r2SCAN+U+rVV10 predicts that trivanadium heptaoxide (V3O7) (Pmmn) has an electron DOS mass mde of 11 m0, an effective density of states at the conduction band edge at 300 K of 9e+20 per cm³, an E(next same-spin CB) − E(lowest CB) of 0.00 eV, an E_CBM(opposite spin) − E_CBM of 0.02 eV, an effective hole mass of 8.9 m0 and a hole DOS mass mdh of 14 m0. r2SCAN meta-GGA predicts that ScZrMn4 (F-43m) has a volume-normalised absorption cross-section of a small spherical particle in water over 400–700 nm of 15 μm²/μm³ and a volume-normalised absorption cross-section of a small spherical particle in water over 700–1350 nm of 4.4 μm²/μm³. r2SCAN meta-GGA predicts that Ca4CuAu3 (Pmm2) has an occupation n_3d per Cu atom of 9.9, a centre of gravity of the occupied Cu 3d states with respect to the Fermi energy of -2.85 eV, an occupation n_5d per Au atom of 9.8 and a centre of gravity of the occupied Au 5d states with respect to the Fermi energy of -4.93 eV. r2SCAN+rVV10 shifted to the HSE06 gap gives Bi2TeSI2 (Pm) a static refractive index n(0) of 3.06, a high-frequency dielectric constant of 9.34, an index of refraction n for 589 nm light of 3.69, a Δn (long-wavelength limit) of 0.215, a refractive-index anisotropy at 589 nm of 0.401 and a photon energy hν at the 1 per micron onset of direct absorption of 2.20 eV. r2SCAN meta-GGA predicts that V13Fe2 (P-1) has an average atomic basin volume of vanadium from Bader analysis of 12.4 Å3 and an average atomic basin volume of iron from Bader analysis of 15.6 Å3. r2SCAN meta-GGA gives K2CaH4 (I4/mmm) an electron effective mass in the ab plane of 0.68 m0 and a me*[001] of 17 m0. r2SCAN+rVV10 gives C9H12BNO4 (P21) an effective mass of electrons along the crystallographic b axis of 2.4 m0, an electron m* at 11° relative to the a axis of 5.1 m0 and a me* at 11° from the ab-plane normal of 17 m0. r2SCAN meta-GGA gives Gd2Tl (P63/mmc) a maximum integrated spin magnetization within an atomic sphere of 7.66 Bohr magnetons and an energy of the most stable non-altermagnetic spin configuration with respect to the most stable altermagnetic one of -95 meV per magnetic atom.